Computed values

r2SCAN+D3(BJ) predicts that O8SeTe3 in Pm (remark: doubtful: the cell and its end members may not have kept one structure) has an energy of mixing from SeO2 and TeO2 in the Pmc21 structure of 1.630 meV/atom.